DFT results

1. Zr2Ti3Al (space group R-3m): SevenNet-0 (machine-learned potential) B_0 98 GPa
2. AuCuSnZr (space group F-43m): rMS-RPBEl (remark: doubtful) average v_F 4.504 10⁵ m/s
3. CsF₆ScZn (space group P312): SevenNet-l3i5 (machine-learned potential) volume per atom 20 Å³/atom
4. Ni₂Pt (space group P-3m1): r²SCAN unit-cell parameter a 2.644 Å, c lattice constant 6.200 Å, ρ 13.82 g/cc, nearest-neighbor distance averaged over all atoms 2.495 Å, average distance d_avg from Ni to the 12 nearest atoms 2.589 Å